crystal	symmetry	system	theory	remark	result
Rh(acac)2 + O → Rh(CH₃C(O)CHC(CH₂)O)(acac) + OH (all species adsorbed on Rh(100))	-	acac: acetylacetonate	r²SCAN+rVV10//rev-vdW-DF2	the same calculation in rev-vdW-DF2 missed its lab check	ΔE‡ from the separately adsorbed reactants 0.81 eV
p(2×2)-O/Ir(111) (0.25 ML, fcc hollow)	-	C atom (bonded to 3 H and Si; one of 3 alike) of intact adsorbed SiMe3(OH), at a coverage of 0.98/nm²	PBEsol ΔSCF on r²SCAN+rVV10 geometries	its lab check passed, but had no case like this	C 1s core-level binding energy relative to EF (calibrated against one experimental peak) 283.72 eV
N on O's site near the interface of amorphous Al2O3 on amorphous InGaZnO4	-	0.6 Å into the amorphous InGaZnO4 from interface 2, at a site bonded to 1 Al + 1 Ga + 1 In	hybrid DFT (HSE06)	one site in one model; this method missed its lab check	isotropic part of the 14N hyperfine tensor at the atom with the largest spin, charge state 0 28.1 MHz
a-InGaO (In:Ga = 1:1)	-	O atom (bonded to 3 In and 1 Ga; 3.70 Å from the defect) at an O vacancy (charge 0; the missing O was bonded to 3 In and 1 Ga; nearest metals In at 1.6 Å, In at 2.0 Å, Ga at 2.4 Å, In at 2.4 Å and In at 3.7 Å)	LAK on r²SCAN geometries	such values missed their lab check; a learned potential made the glass; the sign means little, as η is near 1	¹⁷O QCC (C_Q) 2.07 MHz
α-alumina	-	(Ga_Al + V_O) complex, net spin moment: 1 μB for charge +1, 0 μB for charge 0	DFT (r2SCAN)	one charge is never the lowest (negative U); this method missed its lab check	(+/0) CTL above the VBM 2.43 eV; donor ionization energy (+/0) 4.73 eV
a-In–Ga–Zn–O with cation ratio In:Ga:Zn = 3:2:1	-	O atom (neighbours Ga at 1.82 Å (which has 4 O), In at 2.13 Å (6 O), In at 2.19 Å (6 O); 3.36 Å from the defect) at an O vacancy (charge +2; the missing O was bonded to 1 In and 2 Ga; nearest metals In at 2.3 Å, Ga at 2.3 Å, Ga at 2.4 Å, In at 2.9 Å and In at 3.4 Å)	LAK ΔSCF on r²SCAN geometries	not checked against measurements; a learned potential made the glass; includes a lasting rearrangement of the glass; without the cell's charged background, about 0.2 eV higher per unit of positive charge	ΔBE(O 1s) relative to the O mean in the defect-free film -0.10 eV
the reaction Al(EtCp)(CH3)* → Al(EtCp)* + CH3* on Al/Ru-terminated RuAl(110)	-	-	r²SCAN+rVV10//rev-vdW-DF2	this method puts whole depositions too far uphill; an adsorbate's ring lies on the surface, and has nearly left its metal; the slab's lower magnetic state isn't used	energy of reaction with all species adsorbed separately 0.08 eV
rhombohedral yttrium oxyfluoride	R3̄m	Nb_Y	DD-RSH-CAM	-	Nb–O nearest-neighbour bond length for charge +2 1.86 Å; Nb displacement from the ideal lattice site, charge state +2 0.22 Å; Nb–O nearest-neighbour bond length for charge +1 1.93 Å; Nb displacement from the ideal lattice site, charge state +1 0.18 Å; Nb–O nearest-neighbour bond length for charge 0 2.17 Å; Nb displacement from the ideal lattice site, charge state 0 0.03 Å
hydroxylated hexagonal La₂O₃(0001) surface with 10.0 OH/nm²	-	band of the O-H stretch of hydrogen-bonded OH bonded to Hf and two La (one mode per cell) at the reacting site before the step O-HfCl3* + H2O → O-HfCl2(OH)* + HCl (earlier: HfCl4 binds at O-H and loses Cl as HCl), cell area 1.2 nm²	DFT (PBEsol)	not checked against measurements; one of several forms of this termination	out-of-plane IR intensity per cell 3.5 km/mol
InGaZnO₄ (amorphous, surface OH: 6.9 nm⁻²)	-	band of the O-H stretch of OH bonded to Ga (one mode per cell) at the reacting site before the step O-H* + MoO2Cl2 → O-MoO2Cl* + HCl, cell area 1.2 nm²	DFT (PBEsol)	one small patch, and a learned potential made the glass	⟨d⟩ of the stretching bonds 0.971 Å
a-InZnO (In:Zn = 5:1)	-	In atom (bonded to 5 O at 2.06 to 2.21 Å) (the higher in coupling of 2 such), sample 5, generated by quenching, no defect introduced	r²SCAN with semicore states	such values missed their lab check, which had only other elements; a learned potential made the glass	¹¹⁵In nuclear quadrupole coupling constant (C_Q) 252 MHz
interstitial O near the orthorhombic Hf₀.₅Zr₀.₅O₂(100)/amorphous Al₂O₃ interface	-	0.6 Å into the orthorhombic Hf0.5Zr0.5O2 from interface 1, bonded to 1 Al + 1 Hf + 1 O + 1 Zr at charge +2, bonded to 1 Al + 1 Hf + 1 Zr at charge -2	hybrid DFT (HSE06)	one site in one model; shallow levels aren't counted; the defect moves or rebonds away from this site	lowest-formation-energy charge state at the VBM of orthorhombic Hf₀.₅Zr₀.₅O₂ 2 e; stable charge state with the Fermi level at the CBM of orthorhombic Hf₀.₅Zr₀.₅O₂ -2 e
a-SiO₂ (normal density, bond-switching model)	-	one NO molecule, energetically preferred site in one glass model, centered 2.8 Å from the nearest atom of the unperturbed network, closest approach N–O at 2.82 Å	rev-vdW-DF2 on r²SCAN+rVV10 geometries	not checked against measurements; the glass is a bond-switching model; the search can miss sites where the gas takes an electron or reacts	ΔE_sol (free gas → dissolved state, negative if exothermic) -0.26 eV
LaCu2Si2	I4/mmm	(001) top surface, current in that plane and perpendicular to [100], single crystal with fully diffuse surfaces	r²SCAN + a Boltzmann size-effect model	not checked against measurements; its bulk resistivity comes from a calculation that missed its lab check	square-wire resistivity at 295 K and 5 nm linewidth 48.6 μΩ-cm; square-wire resistivity at 295 K and 10 nm linewidth 30.5 μΩ-cm; square-wire resistivity at 295 K and 20 nm linewidth 21.3 μΩ-cm
hydroxylated m-HfO₂(1̄11) surface with terminal OH, bridging OH and H₂O coverages of 2.3, 2.3 and 2.3 nm⁻²	-	surface Hf atom (bonded to 6 O, and to O of the adsorbate; 1.9 Å below the adsorbate-free surface's top heavy atom) beside intact adsorbed acetic acid, at a coverage of 0.76/nm²	r²SCAN+rVV10	at best metastable, as a reacted form is lower	minimum Hf–O bond length 2.05 Å; maximum Hf–O bond length 2.29 Å; substrate–adsorbate bond distance d(Hf–O) 2.26 Å
step Al(C₂H₅)₂* + ZrCl₄* → Al(C₂H₅)₂Cl* + ZrCl₃* on ZrAl₃(110) (D0_23 structure, Al-terminated)	-	-	harmonic transition-state theory on r²SCAN+rVV10//rev-vdW-DF2	the same calculation in rev-vdW-DF2 missed its lab check on barriers; a reactant or product has no intact minimum	log10 of the backward rate constant in site⁻¹ s⁻¹ at 300 °C and unit coverages 10.9
gas-phase ligand exchange between CuI and SiH₂Cl₂ to form CuH and SiHCl₂I	-	-	collision-limit rate theory on r²SCAN-D4//ωB97X-D3(BJ)	not checked against measurements; no saddle was found, and the real rate may be far lower; a second search found a slower path, over a saddle	log10 of an upper limit on the rate constant (cm³ molecule⁻¹ s⁻¹) at 100 °C in the high-pressure limit -20.5; log10 of an upper limit on the rate constant (cm³ molecule⁻¹ s⁻¹) at 200 °C in the high-pressure limit -18.1; log10 of an upper limit on the rate constant (cm³ molecule⁻¹ s⁻¹) at 300 °C in the high-pressure limit -16.6; log10 of an upper limit on the rate constant (cm³ molecule⁻¹ s⁻¹) at 400 °C in the high-pressure limit -15.5
N vacancy near the interface of SiO2 on Si3N4 (model 2)	-	a-Si₃N₄ side, 4.9 Å from interface 2, site with 3 Si nearest neighbors	HISS	one site in one model; its rebonding leaves an atom further out short of a bond; the same calculation in HSE06 missed its lab check	Et − Ev (+3/+1), a-Si₃N₄ 1.72 eV
reaction of HF with Si(GeH₃)(OH)₂–GeH₃ (model compound for SiGe) that cleaves the Si–Ge linkage in aqueous solution	-	no further explicit waters, etchant at 1 mol/L, direct path with no adduct	ωB97M-V/C-PCM//B3LYP-D4	this method missed its lab check; the change with temperature is unreliable; ωB97M-V's barriers for Ge and SiGe are far above those from measured etch rates	log10 of the pseudo-first-order Eyring rate constant per bond in s⁻¹ at 80 °C and 1 mol/L etchant -12.3
4H-SiC	P63mc	vanadium (V, which isn't a vacancy) on Si's site next to interstitial F, 4H polytype, charge -1, spin 1/2, on the hexagonal site of Si, about Cs symmetry, nucleus: Si with 4 C at 1.85 to 1.90 Å, 3.1 Å from the atom with the most spin, mean of 2 alike	r²SCAN on HSE06 geometries	the isotropic part lacks core polarization	²⁹Si isotropic hyperfine coupling constant -30.0 MHz; b(²⁹Si) (A∥ = a + 2b) -1.72 MHz
Ga₂O₃ (amorphous)	-	O atom (bonded to 3 Ga; 2.45 Å from the defect) at an O vacancy (charge 0; the missing O was bonded to 3 Ga; nearest metals Ga at 1.4 Å, Ga at 1.7 Å, Ga at 2.5 Å, Ga at 3.3 Å and Ga at 3.4 Å)	LAK on r²SCAN geometries	such values missed their lab check; a learned potential made the glass	¹⁷O QCC (C_Q) 5.91 MHz
AlHF₂_ads → AlHF_ads + F_ads on aluminum-terminated Ni₂Al₃(101̄1)	-	-	rev-vdW-DF2	-	r(Al···F) of the scissile bond in the transition structure 3.30 Å; magnitude of the TS imaginary frequency with the slab atoms held fixed 60 1/cm; transition-state net Bader charge of the adsorbate -1.59 e; zero-point vibrational energy correction to the forward reaction barrier -0.03 eV
a-InZnO (In:Zn = 1:2)	-	H atom (neighbours Zn at 1.67 Å (which has 3 O), Zn at 1.70 Å (3 O); nearest O at 2.61 and 2.81 Å) at an O vacancy holding one H (charge +1; as H on metal; the missing O was bonded to 1 In and 3 Zn; nearest metals Zn at 1.9 Å, Zn at 2.0 Å, In at 2.3 Å, Zn at 2.6 Å and Zn at 3.4 Å)	DFT (r2SCAN)	such values missed their lab check, which had only other elements; a learned potential made the glass	²H quadrupole coupling constant C_Q 0.057 MHz; electric field gradient asymmetry parameter 0.39
wurtzite AlN	P63mc	Sc on Al's site next to interstitial N, charge +1, spin 1, about Cs symmetry, nucleus: Al with 4 N at 1.84 to 1.91 Å, 2.6 Å from the atom with the most spin, mean of 2 alike	hybrid DFT (HSE06)	-	²⁷Al nuclear quadrupole coupling constant (NQCC) 13.6 MHz; asymmetry parameter η 0.32; site spin magnetisation (Voronoi-cell integration) 0.032 electrons; s-orbital spin population in the atom's PAW sphere 0.006 electrons; p-projected spin magnetization within the atom's PAW sphere 0.015 electrons; d-projected spin magnetization within the atom's PAW sphere 0.010 electrons
the aqueous conversion of [Hg(NH2OH)(OH)(H2O)2]⁺ (distorted seesaw, singlet, ligand bound by 1 amine N, protonated at O on N) to [Hg(NH2OH)(OH)]⁺ (linear, singlet, ligand bound by 1 amine N, protonated at O on N)	-	balanced by liquid water; ligand, in any protonation state: hydroxylamine	PBE0-D3(BJ)/SMD//B3LYP-D4 with no outer waters	not checked against measurements	standard Gibbs energy difference (products − reactants) at 25 °C -10.9 kJ mol⁻¹
silicon	Fd3̄m	Ru interstitial at the perfect screw dislocation, Burgers vector 1/2⟨110⟩, line along ⟨110⟩, core structure: glide set, reconstructed with a double period, one defect per 15.4 Å of line	DFT (r2SCAN)	this method missed its lab check	defect–dislocation interaction energy at defect charge q = 0, with attraction counted as positive 0.97 eV
otherwise clean Ge(001)-(2×1) surface	-	reaction SnH2* → Sn* + H2(g) (elimination from an adsorbed fragment; the group's H leaves with one of its own H atoms) bridging neighbouring atoms of two dimers in one row (Ge and Ge), 2.56 nm² surface cell	transition-state theory on rev-vdW-DF2//r²SCAN+rVV10	not checked against measurements; a state with two lone dangling bonds may have a lower, spin-polarized form; the surface rearranged as it relaxed	log k (base 10, s⁻¹), 300 °C 7.0; log k (base 10, s⁻¹), 400 °C 7.9; log k (base 10, s⁻¹), 500 °C 8.6
YAl₃N₄	Cm	aluminum-site vanadium, ordered compound, not a random alloy, Wyckoff site 2a, 4 × N at d_avg = 1.95 Å	DFT (r2SCAN)	-	N_unpaired (q = +2) 0.0; N_unpaired (q = +1) 1; N_unpaired (q = 0) 2; N_unpaired (q = -1) 3; local magnetic moment on the V atom in charge state +1, within its PAW sphere 0.96 μB; local magnetic moment on the V atom in charge state 0, within its PAW sphere 1.76 μB
bare θ-TaN(0001), ending in Ta	-	surface Ta atom (bonded to 3 N, and to 2 C and O of the adsorbate; level with the adsorbate-free surface's top heavy atom; one of 2 alike) beside reacted hexafluoroacetylacetone (enol) (split into C5HF6O2 (on Ta) and H (on Ta)), coverage 1.12 per nm²	r²SCAN ΔSCF on r²SCAN+rVV10 geometries	its lab check passed, but had no case like this; the surface is metastable, as it has a lower form; other products may be lower	ΔEB(Ta 4f7/2) relative to the substrate line -0.60 eV; ΔBE_initial(Ta 4f7/2) vs. substrate peak -0.29 eV; final-state component of the Ta 4f7/2 CLS (referenced to the substrate line) -0.31 eV
a free-standing (101) film of 6 cation layers cut from tetragonal (P42/nmc) ZrO2	-	indexed on a 3.6 × 3.6 × 5.2 Å cell, with 2 H2O taken up on each face, doped with 1 Ge for Zr per 45 Å² cell, dopants in the outermost cation layer	r²SCAN+rVV10	not checked against measurements	mean doping-induced bond-vector change in cation layer 1 from the dopant-side face 0.35 Å; mean doping-induced bond-vector change in cation layer 2 from the dopant-side face 0.08 Å; mean doping-induced bond-vector change in cation layer 3 from the dopant-side face 0.02 Å; mean doping-induced bond-vector change in cation layer 4 from the dopant-side face 0.01 Å; mean doping-induced bond-vector change in cation layer 5 from the dopant-side face 0.01 Å; mean doping-induced bond-vector change in cation layer 6 from the dopant-side face 0.00 Å
a-GaZnO (Ga:Zn = 1:2)	-	O atom (bonded to 1 Ga and 3 Zn; 3.74 Å from the defect) at interstitial H (charge -1; as a hydroxyl; nearest metals Zn at 2.2 Å, Zn at 2.4 Å, Zn at 2.5 Å, Zn at 2.6 Å and Zn at 2.7 Å)	DFT (r2SCAN)	not checked against measurements; a learned potential made the glass; metals trap two of the electrons, and in HSE06 such forms are almost never as stable as charge +1; includes a lasting rearrangement of the glass; without the cell's charged background, about 0.2 eV higher per unit of positive charge; with the core hole its sign may differ	initial-state O 1s core-level shift (CLS) from the mean O binding energy in the defect-free film -0.01 eV; change in the atom's initial-state O 1s binding energy on introducing the defect -0.32 eV
β-Si₃N₄(0001) (6.0 NH₂/nm², 6.0 NH/nm²)	-	C atom (in a molecule with no bond to the surface; bonded to 3 H and C; one of 4 alike) of intact adsorbed Hf(NEtMe)4, at a coverage of 0.67/nm²	HSE06 ΔSCF on r²SCAN+rVV10 geometries	not checked against measurements	C 1s photoelectron peak shift on the binding-energy scale, taking C bonded to 3 H and one C in vapor-phase TEMAH as zero -0.48 eV